Simulation summary

| crystal | system | theory | remark | sum of the net Bader charges of the molecule's atoms [e] | bond distance within the molecule [angstrom] | greatest distance moved by any atom of the glass [angstrom] | distortion energy of the glass matrix [eV] |
|---|---|---|---|---|---|---|---|
| glassy As2Se3 | one N2 molecule, most stable site in a single supercell, center 2.84 Å from the nearest unperturbed host atom, shortest guest–host distance d(N–Se) = 3.15 Å, static | r2SCAN+rVV10 | a learned potential made the glass | -0.06 | 1.113 | 0.43 | 0.10 |
| glassy LaAlO3 | one H2 molecule, most stable site in a single supercell, center 2.58 Å from the nearest unperturbed host atom, shortest guest–host distance d(H–O) = 2.27 Å, static | r2SCAN+rVV10 | a learned potential made the glass | -0.02 | 0.758 | 0.14 | 0.02 |